Simulation summary

Crystal  Symmetry  Method  Remark  Result  measured
Sr2MgZn3  Imm2  r2SCAN  -  mean Bader basin volume (Sr) 22.2 Å³; mean Bader basin volume (Mg) 18.8 Å³; mean Bader basin volume (Zn) 33.7 Å³  -
orthorhombic RbCeMnTe3  Cmcm  r2SCAN+rVV10  -  nearest neighbours (Mn–Te) 2.70 Å; nearest neighbours (Ce–Te) 3.19 Å; nearest neighbours (Rb–Te) 3.66 Å  -
monoclinic ordered AlSBr0.5Cl0.5  Cm  r2SCAN+rVV10  -  electron effective mass 0.54 m_e  -
monoclinic Ca3B2S6  C2/c  r2SCAN shifted to the HSE06 gap  -  onset of direct absorption at 1 per μm 4.00 eV; calculated onset above band gap 0.82 eV; onset of direct absorption at 10 per μm 4.42 eV; direct absorption at 589 nm 0.00 per μm; efficiency of an ideal solar cell 0.5 μm thick by direct absorption 0.4 %  -
Rb3TiBr6  P21/c  HSE06  -  calculated least direct gap 2.78 eV  -
tetragonal Ca2Pd3ZnGe4  P-4m2  r2SCAN  -  absorption of a small sphere in water (400 to 700 nm) 31 μm²/μm³; absorption of a small sphere in water (700 to 1350 nm) 4.8 μm²/μm³  -
monoclinic Na4HgPt3O8  C2/m  r2SCAN  -  energy above hull 62 meV/atom; cohesive energy 3.86 eV/atom; density 8.38 g/cm³; formation energy with spin-orbit coupling -1.080 eV/atom  -
C13H10BrNO  P-1  r2SCAN+rVV10  -  electrons per atom (filled shells, N 2p) 3.8; band centre from the valence band top (filled shells, N 2p) -5.95 eV; electrons per atom (filled shells, Br 4p) 5.0; band centre from the valence band top (filled shells, Br 4p) -2.45 eV  -
monoclinic Pd4AuSe  C2/c  r2SCAN  -  states at Fermi level with spin-orbit coupling 0.58 per eV per atom  -
cubic Laves phase LaAl2  Fd-3m  r2SCAN  -  shear modulus 48.4 GPa; Young's modulus 118 GPa; Poisson ratio 0.22; density 4.76 g/cm³; hydrostatic bulk modulus 70.1 GPa; universal anisotropy index 0.11  density 4.74 g/cm³ (X-ray density), bulk modulus 69 GPa
triclinic Mg2Co3O8  P-1  r2SCAN+U  -  mean Bader charge (Mg) 1.77 e; mean Bader charge (Co) 1.68 e; mean Bader charge (O) -1.07 e  -
monoclinic LaAm4O(BO3)3  Cm  HSE06  -  calculated least direct gap 0.72 eV  -
tetragonal MnCo3Ga4  P4/mmm  r2SCAN  -  interband ε2 (3 eV) 11; interband ε2 (5 eV) 10  -
tetragonal Cr3Ni12Ga  P4/mmm  r2SCAN  -  log moment slope with log volume 2.12; hydrostatic bulk modulus 196 GPa  -
orthorhombic CaMgAg6  Pmm2  r2SCAN  -  shear modulus 23.0 GPa; Young's modulus 62.2 GPa; Poisson ratio 0.35; density 7.81 g/cm³; hydrostatic bulk modulus 69.3 GPa; universal anisotropy index 0.21  -
monoclinic Ba3In2Al2  C2/m  r2SCAN  -  unscreened plasma energy of free electrons 2.34 eV; least unscreened plasma energy over polarisations 1.12 eV; lowest plasmon 9.47 eV; sunlight absorbed by an opaque piece 51 %; daylight through a 10 nm film 35 %; width of hyperbolic range 0.00 eV  -
Fe3RhPd4  Pmma  r2SCAN  -  resistivity times mean free path along worst axis 15.4 ×10⁻¹⁶ Ω m²; spin polarisation of current 64 %  -
Am(OH)3  P63/m  r2SCAN  -  electrons per atom (filled shells, H 1s) 0.3; band centre from the valence band top (filled shells, H 1s) -7.22 eV  -
hexagonal TiH2I3  P63/mmc  r2SCAN+U+rVV10  -  energy above hull 32 meV/atom; density 3.83 g/cm³; formation energy with spin-orbit coupling -0.582 eV/atom  -
hexagonal LaMg14Al  P-6m2  r2SCAN  -  states at the Fermi level 0.48 per eV per atom  -
monoclinic Y3Cu4Al7  C2/m  r2SCAN  -  formation energy -0.44 eV/atom  -
MnFe3B4  Pmm2  r2SCAN  metallic, and in good metals electrons carry most of the heat  electronic thermal conductivity by Wiedemann Franz at 300 K (PBEsol) 20 W/(m K); bulk over shear modulus 1.34; longitudinal sound speed 8.46 km/s; transverse sound speed 5.17 km/s; mean sound speed 5.71 km/s; Debye temperature 843 K; minimum lattice thermal conductivity 2.6 W/(m K)  -
tetragonal Cr2TiO4  I41/amd  r2SCAN+U  -  magnetic moment 0.00 μB/atom  -
inverse spinel NiGa2O4  Imma  r2SCAN+U  -  distance to the next valence band of its spin 0.17 eV  -
tetragonal CrTiNbO6  P42nm  r2SCAN+U  -  field gradient Vzz (Cr) 0.79 ×10²¹ V/m²; field gradient's asymmetry (Cr) 0.20; quadrupole coupling size (Cr) 2.87 MHz; highest NQR line (Cr) 1.45 MHz; field gradient Vzz (Ti) -1.75 ×10²¹ V/m²; field gradient's asymmetry (Ti) 0.48  -
monoclinic C12H8O2S  P21  r2SCAN+rVV10  -  bulk over shear modulus 1.99; longitudinal sound speed 3.47 km/s; transverse sound speed 1.90 km/s; mean sound speed 2.12 km/s; Debye temperature 289 K; minimum lattice thermal conductivity 0.85 W/(m K)  -
tetragonal Sc5Rh4Zn  P4/mmm  r2SCAN  -  nearest neighbours (Sc–Rh) 2.77 Å; nearest neighbours (Sc–Zn) 2.87 Å  -
Pd12AgSn3  P4/mmm  r2SCAN  -  resistivity times mean free path along worst axis 19.4 ×10⁻¹⁶ Ω m²  -
monoclinic Ca2Ni  C2/m  r2SCAN+rVV10  -  states at the Fermi level 0.58 per eV per atom  -
monoclinic V2Se9  C2/c  r2SCAN+rVV10  -  elastic constant (C46) 2.6 GPa  -
orthorhombic K2NaBiSb2  Ibam  r2SCAN+rVV10  -  field gradient Vzz (K) -0.57 ×10²¹ V/m²; field gradient's asymmetry (K) 0.17; quadrupole coupling size (K) 0.828 MHz; highest NQR line (K) 0.416 MHz; field gradient Vzz (Na) 0.23 ×10²¹ V/m²; field gradient's asymmetry (Na) 0.93  -
rhombohedral CsInH  R-3m  r2SCAN+rVV10  -  volume 30.4 Å³/atom  -